First-principles data

| Compound | Symmetry | Case | Method | Remark | Result |
|---|---|---|---|---|---|
| Mg3Hg3Se5Te | P3m1 | - | SG4 | - | shear modulus (Hill average) 12.88 GPa; Young's modulus (Hill average) 35.36 GPa; elastic constant C11 69.96 GPa; elastic constant C12 39.53 GPa; elastic constant C13 32.77 GPa; elastic constant C33 68.48 GPa |
| VGa12 | Im-3 | - | PET-OMat-S (machine-learned potential) | - | volume 17.5 Å³ per atom |
| SiSn | P3m1 | - | DFT (r2SCAN) | - | elastic constant C33 137.7 GPa; elastic constant C44 35.03 GPa; Poisson's ratio (Hill average) 0.230; Vickers hardness (empirical estimate) 6.303 GPa; longitudinal speed of sound in a polycrystal 5.150 km/s; transverse speed of sound in a polycrystal 3.050 km/s |
| Pb$_{2}$Zn$_{2}$S$_{3}$Te | Amm2, No. 38 | 1 GPa | vdW-DF-cx | - | volume 26.8 Å³ per atom |
| TiMoTaO$_{6}$ | P$\bar{3}$1c, No. 163 | -1.5% [11$\bar{2}$0] uniaxial strain | DFT (PBEsol) | - | net magnetic moment 0.33 μB per atom |
| Hf$_{3}$Ru$_{2}$Fe | P4/mmm, No. 123 | 12 GPa | DFT (r2SCAN) | - | density of states within about 0.2 eV of the Fermi level 0.256 states/eV per atom; spin polarisation near the Fermi level 27.46 %; largest spin moment on one atom 0.821 μB |
| CrRu$_{2}$MgZn | Pmmn, No. 59 | (100) plane strained biaxially by +2.25% | HSEsol | - | density of states within about 0.4 eV of the Fermi level 0.305 states/eV per atom; energy relative to the unstrained cell 8.159 meV/atom; mean in-plane stress, positive in tension 4.437 GPa |
| C2Si3 | Imma | - | DFT (r2SCAN) | doubtful | density of states within about 0.2 eV of the Fermi level 0.163 states/eV per atom |
| C$_{20}$H$_{12}$N$_{4}$S$_{4}$ | C2/c, No. 15 | - | GW (G0W0@r2SCAN) | - | calculated smallest direct gap 2.699 eV |
| Ca2MgWO6 | P21/c | - | TPSS | - | median energy of the optical transitions 7.902 eV |
| Rb$_{2}$K$_{2}$AuBr$_{2}$Cl | P2/m, No. 10 | - | revPBE0 | - | calculated band gap 4.57 eV |
| TaRu$_{4}$Al$_{3}$ | P4/mmm, No. 123 | - | DFT-LDA | - | formation energy -0.68 eV per atom |